First-principles data

According to LAK on r2SCAN geometries, an O atom (bonded to 1 In, 1 Ga and 1 Zn; to 1 In, 1 Ga and 2 Zn without the defect; 1.64 Å from the defect) at interstitial H (charge +1; as a hydroxyl; nearest metals Ga at 2.5 Å, In at 2.7 Å, In at 2.7 Å, In at 2.8 Å and Zn at 3.1 Å) in reduced-density amorphous InGaZnO4 (ρ = 5.53 g cm⁻³) (remark: such values missed their lab check; a learned potential made the glass; the sign means little, as η is near 1) has a quadrupole coupling C_Q of ¹⁷O of 3.88 MHz.